Simulation summary

Crystal & Case & Theory & Remark & Result \\
\hline
aqueous conversion of [La(C3H2O4)(OH)(H2O)6] (square antiprismatic, singlet, ligand bound by 1 carboxyl O) to [La(C3H2O4)(OH)(H2O)6] (dodecahedral, singlet, ligand bound by 1 carboxyl O) & ligand, in any protonation state: malonate & ωB97M-V/SMD//B3LYP-D4 with 12 explicit outer waters and a learned potential's vibrations & not checked against measurements; unsure by about 10 kJ/mol & standard Gibbs energy change (ΔG°, 25 °C) 8.0 kJ mol⁻¹ \\
transition state in the aqueous cleavage of the Si-N bond of Si(CH3)3-NHSiH3 (a cluster model of SiCN) by H3PO4 with H3O⁺ & 3 further explicit waters, etchant at 1 mol/L, its parts already together, direct path with no adduct; at this point: Si-O forms, Si-N breaks and H transfer & B3LYP-D4/C-PCM & - & distance between the central Si and the leaving N 2.528 angstrom; magnitude of the unstable-mode frequency 64 1/cm; forming Si–O bond distance 1.844 angstrom; forming bond–leaving group bond angle 178 degrees \\